At the r²SCAN level, the homoepitaxial Cu adatom on fcc Cu(311) (surface reconstruction not considered) (remark: not checked against measurements) shows a hTST prefactor for jumps in the [0-11] direction of 6.3 THz and a size of the imaginary frequency along the reaction coordinate at the transition state, migration along [0-11] of 1.1 THz.

According to r²SCAN, the Au atom adsorbed on Al-terminated AuAl(001) (P21/m phase) (most stable ideal bulk termination, β = 92° cell setting) (remark: not checked against measurements; its lowest form is Al vacancy plus Al adatom plus Au adatom; a lower path may exist; this ideal face wouldn't be stable in equilibrium) has a hTST prefactor for jumps in the [010] direction of 1.4 THz and a size of the imaginary frequency along the reaction coordinate at the transition state, migration along [010] of 0.6 THz.

According to r²SCAN, an isolated Lu adatom on C15-structured Al2Lu(111) with Al termination (without reconstruction, thermodynamically most stable termination) (remark: not checked against measurements; uses lower magnetic states in which it wasn't relaxed) has an attempt frequency (Vineyard) of 6.4 THz and an absolute value of the transition-state imaginary frequency of 0.7 THz.

At the r²SCAN level, a vacancy on the Si sublattice at the Si/Ti-terminated (001) facet of TiSi2 (C49) (surface reconstruction not considered) (remark: not checked against measurements; this ideal face wouldn't be stable in equilibrium) shows a hTST prefactor for jumps in the [100] direction of 12 THz and a size of the imaginary frequency along the reaction coordinate at the transition state, migration along [100] of 1.2 THz.

At the r²SCAN level, the Ni adatom on Al-terminated CsCl-type NiAl(111) (ideal cut, lowest-energy termination) (remark: not checked against measurements; this ideal face wouldn't be stable in equilibrium) shows an attempt frequency (Vineyard) of 10 THz and an absolute value of the transition-state imaginary frequency of 2.3 THz.

According to r²SCAN, a surface Si vacancy on Ir/Si-terminated IrSi(010) (MnP structure) (surface reconstruction not considered) (remark: not checked against measurements; the perfect crystal would probably distort at 0 K; a lower path may exist; this ideal face wouldn't be stable in equilibrium; the crystal distorts easily, so it may depend on the cell) has an effective attempt frequency ν* (Vineyard) for migration across [100] of 50 THz and a modulus of the imaginary normal-mode frequency at the saddle-point configuration, across [100] of 3.2 THz.

According to r²SCAN, the Al vacancy on Al/Cu-terminated D513 Cu2Al3(11-20) (surface reconstruction not considered) (remark: not checked against measurements; this ideal face wouldn't be stable in equilibrium) has a hTST prefactor for jumps in the [001] direction of 7.9 THz and a size of the imaginary frequency along the reaction coordinate at the transition state, migration along [001] of 2.3 THz.

At the r²SCAN level, the Si adatom on the Si/Ti-terminated (001) surface of FeB-type TiSi (without reconstruction, thermodynamically most stable termination) (remark: not checked against measurements; this ideal face wouldn't be stable in equilibrium) shows a hTST prefactor for jumps in the [010] direction of 16 THz and a size of the imaginary frequency along the reaction coordinate at the transition state, migration along [010] of 3.4 THz.

At the r²SCAN level, the Al vacancy on the Al/Rh-terminated (110) surface of CsCl-type RhAl (surface reconstruction not considered) (remark: not checked against measurements; a lower path may exist) shows an effective attempt frequency ν* (Vineyard) for migration across [001] of 12 THz and a modulus of the imaginary normal-mode frequency at the saddle-point configuration, across [001] of 1.1 THz.

According to r²SCAN, the Sc adatom on Al-terminated L12 Al3Sc(110) (without reconstruction, thermodynamically most stable termination) (remark: not checked against measurements; its lowest form is Sc on Al's site plus Al adatom; uses lower magnetic states in which it wasn't relaxed) has a hTST prefactor for jumps in the [001] direction of 28 THz and a size of the imaginary frequency along the reaction coordinate at the transition state, migration along [001] of 2.8 THz.

According to r²SCAN, the Al vacancy on Al-terminated C2/m CuAl(110) (ideal cut, lowest-energy termination, cell with β = 125°) (remark: not checked against measurements; a lower form of the defect may exist; this ideal face wouldn't be stable in equilibrium; the path runs obliquely to this direction) has a hTST prefactor for jumps in the [1-10] direction of 46 THz and a size of the imaginary frequency along the reaction coordinate at the transition state, migration along [1-10] of 2.1 THz.

At the r²SCAN level, the Si vacancy on the Si-terminated C49-HfSi2(021) surface (surface reconstruction not considered) (remark: not checked against measurements; another, rearranged cut of this plane is lower; this ideal face wouldn't be stable in equilibrium) shows an effective attempt frequency ν* (Vineyard) for migration across [100] of 19 THz and a modulus of the imaginary normal-mode frequency at the saddle-point configuration, across [100] of 2.9 THz.

At the r²SCAN level, V_OsV_Al in OsAl (space group Pm-3m, No. 221) (remark: not checked against measurements; its lowest form is 2 × Os vacancy plus Os on Al's site; a lower path may exist; uses lower magnetic states in which it wasn't relaxed; an unusually large prefactor, for which the harmonic approximation is untested) shows a Vineyard attempt frequency of 4500 THz.

At the r²SCAN level, a missing zirconium atom on the L12 Zr3Al(100) surface terminated by a mixed aluminum–zirconium layer (topmost atoms moved to the most favorable positions found, as-cut periodicity retained) (remark: not checked against measurements; uses lower magnetic states in which it wasn't relaxed) shows an attempt frequency (Vineyard) of 160 THz and an absolute value of the transition-state imaginary frequency of 2.9 THz.

At the r²SCAN level, an adsorbed Zr atom on the Si termination of C49 ZrSi2(021) (surface reconstruction not considered) (remark: not checked against measurements; a lower form of the defect may exist; uses lower magnetic states in which it wasn't relaxed; another, rearranged cut of this plane is lower; this ideal face wouldn't be stable in equilibrium) shows a hTST prefactor for jumps in the [100] direction of 12 THz and a size of the imaginary frequency along the reaction coordinate at the transition state, migration along [100] of 2.3 THz.

At the r²SCAN level, the Al adatom on Ru2Al3(001) (Os2Al3 prototype, Al-terminated) (without reconstruction, thermodynamically most stable termination) (remark: not checked against measurements; uses lower magnetic states in which it wasn't relaxed) shows an attempt frequency (Vineyard) of 0.76 THz and an absolute value of the transition-state imaginary frequency of 0.4 THz.

At the r²SCAN level, Zr_ad on Si/Zr-terminated ZrSi(001) (CrB prototype) (surface reconstruction not considered) (remark: not checked against measurements; its lowest form is Zr on Si's site plus Si adatom; uses lower magnetic states in which it wasn't relaxed; this ideal face wouldn't be stable in equilibrium) shows a hTST prefactor for jumps in the [100] direction of 140 THz and a size of the imaginary frequency along the reaction coordinate at the transition state, migration along [100] of 2.7 THz.

According to r²SCAN, the Al vacancy on Al/Sc-terminated C15 Al2Sc(110) (without reconstruction, thermodynamically most stable termination) (remark: not checked against measurements; its lowest form is Al vacancy plus Al on Sc's site plus Sc on Al's site; uses lower magnetic states in which it wasn't relaxed; this ideal face wouldn't be stable in equilibrium) has a hTST prefactor for jumps in the [-110] direction of 4.7 THz and a size of the imaginary frequency along the reaction coordinate at the transition state, migration along [-110] of 3.8 THz.

At the r²SCAN level, the Au vacancy on Au-terminated fluorite AuAl2(100) (without reconstruction, thermodynamically most stable termination) (remark: not checked against measurements; its lowest form is 2 × Au vacancy plus Au on Al's site plus Al adatom; a lower path may exist; this ideal face wouldn't be stable in equilibrium) shows an attempt frequency (Vineyard) of 2.1 THz and an absolute value of the transition-state imaginary frequency of 3.1 THz.

At the r²SCAN level, the Al vacancy on Al/Cu-terminated θ-CuAl2(101) (topmost atoms moved to the most favorable positions found, as-cut periodicity retained) (remark: not checked against measurements; its lowest form is Al vacancy plus Al on Cu's site plus Cu on Al's site; this form of the face wouldn't be stable in equilibrium; the path runs obliquely to this direction) shows a hTST prefactor for jumps in the [-1-11] direction of 51 THz and a size of the imaginary frequency along the reaction coordinate at the transition state, migration along [-1-11] of 2.8 THz.

According to r²SCAN, the Al vacancy on the Al/Zr-terminated (001) surface of CrB-type ZrAl (surface reconstruction not considered) (remark: not checked against measurements; may include the magnetism of the slab's underside; this ideal face wouldn't be stable in equilibrium) has a hTST prefactor for jumps in the [100] direction of 20 THz and a size of the imaginary frequency along the reaction coordinate at the transition state, migration along [100] of 2.7 THz.

According to r²SCAN, the Si-site vacancy at the Rh/Si-terminated (100) facet of RhSi (B20) (without reconstruction, thermodynamically most stable termination) (remark: not checked against measurements) has a Vineyard attempt frequency (along the faster of two perpendicular surface axes) of 26 THz and a magnitude of the saddle's imaginary frequency (along the faster of two perpendicular surface axes) of 2.7 THz.

At the r²SCAN level, an adsorbed molybdenum atom on the (111) facet of bcc molybdenum (surface reconstruction not considered) (remark: not checked against measurements; this ideal face wouldn't be stable in equilibrium) shows an attempt frequency (Vineyard) of 52 THz and an absolute value of the transition-state imaginary frequency of 2.2 THz.

According to r²SCAN, the Y vacancy on Al-terminated D019 Al3Y(10-11) (ideal cut, lowest-energy termination) (remark: not checked against measurements; its lowest form is Al vacancy plus Al on Y's site; a lower path may exist; may not be converged with the cell's size; this ideal face wouldn't be stable in equilibrium; an unusually large prefactor, for which the harmonic approximation is untested) has a hTST prefactor for jumps in the [010] direction of 11000 THz.